Calculated properties

Cs$_{2}$PtH$_{4}$ (No. 136) | r2SCAN | 1D u$_{rms}$(Cs) at 0 K 0.053 Å | 1D u$_{rms}$(Pt) at 0 K 0.044 Å | 1D u$_{rms}$(H) at 0 K 0.154 Å
CuSnIrS$_{4}$ (No. 74), at 300 K | r2SCAN | phonon frequency below which 50% of the heat is carried for a grain size of 100 nm 61 cm-1 | phonon frequency below which 90% of the heat is carried for a grain size of 100 nm 150 cm-1